First-principles data

Formula; Space group; Case; Theory; Final N_vac(C); Final N_vac(Si); Final N_int + N_off-site + N_antisite; Like-atom replacement count; Final PKA displacement [angstrom]
SiC; F4̄3m, No. 216; carbon recoil atom, E_PKA = 81 eV, one run, T = 0 K, 184 atoms, CN = 4 (Si), initial velocity along [-0.2 -1 -0.57], 29° off the PKA→bonded neighbor vector, impact parameter b = 0.9 Å to Si 1.6 Å ahead; r2SCAN molecular dynamics; 1; 0.00; 2; 0.00; 4.6